First-principles data

BLYP predicts that BaIrRhP2 (I-4m2) (remark: doubtful: it includes the strain energy of another functional's geometry) has an E_f of -0.85 eV per atom. DFT-PBEsol gives substitutional Cu on the Fe site (Cu_Fe) (site 2 of 3) in Pd2Co5Fe3 (No. 156) (16.7% Cu) a DOS near EF (about ±0.4 eV) of 1.220 states/eV per atom, a spin polarization near the Fermi level of -45.26 %, a total magnetization of the cell of 30.41 Bohr magnetons and a maximum local spin moment of 2.667 Bohr magnetons. r2SCAN+D3(BJ)-ATM gives the (010) In2B2PAs3 surface (No. 8) (9.3 Å film) an ionization energy of 4.49 eV. PBEsol+D3(BJ) gives Au substituting for Ga in chalcopyrite AgGaSe2 (I-42d) (1 in 8) (remark: doubtful: it includes the strain energy of another functional's geometry) a ΔE_sub of 3.03 eV. DFT-r2SCAN predicts that the (010) Ag2GeS2Te surface (No. 44) (11.9 Å film) has an ionization energy of 5.14 eV. HISS predicts that GaIn4P2As3 (No. 5) has a calculated direct band gap of 1.244 eV and a reciprocal of the direction-averaged inverse hole effective mass of 0.165 m₀. DFT-HSE06 predicts that the (100) ordered Hg0.5Zn0.5Te surface (No. 31) (4.4 Å film) has a calculated electronic band gap of 2.46 eV. DFT-r2SCAN predicts that a neutral Zr vacancy in Sc2ZrAl6 (P6/mmm) (54-atom cell) has a DOS near EF (about ±0.4 eV) of 0.356 states/eV per atom. PBEsol+SOC gives substitutional Pd on the Ni site (Pd_Ni) in HNiOF (No. 160) (1 in 7) a maximum local spin moment of 1.591 Bohr magnetons and a largest absolute orbital contribution to an atom's magnetic moment of 0.239 Bohr magnetons. r2SCAN+D3(BJ)-ATM predicts that a neutral Sr self-interstitial (Sr_i) in Al4SrBaO8 (No. 162) (42-atom cell, from the pure elements) has an E_f of 5.42 eV. BLYP gives hexagonal titanium diboride a DOS near EF (about ±0.2 eV) of 0.145 states/eV per atom. rMS-RPBEl predicts that substitutional O on the N site (O_N) (next to 3 Nb and 3 V) in V2Nb3N5 (No. 187) (1 in 20) has a DOS near EF (about ±0.4 eV) of 0.145 states/eV per atom. DFT-PBEsol predicts that CdAg2SiS4 (No. 121) has an E_f of -0.47 eV per atom. DFT-r2SCAN predicts that the (10-10) RuY3Ba surface (No. 194) (13.4 Å film) has a mean distance to the closest neighbouring atom of 2.939 Å, a film thickness measured between the outermost atomic centers of 12.26 Å and a shortest interatomic contact of 2.646 Å. HISS predicts that the (110) SnMn2Sr2O8 surface (No. 12) (5.2 Å film) has a net spin moment of 0.46 μ_B/atom. DFT-PBEsol predicts that the (010) Cu2NiTi surface (No. 11) (7.5 Å film) has a surface energy per unit area of 2.09 J/m².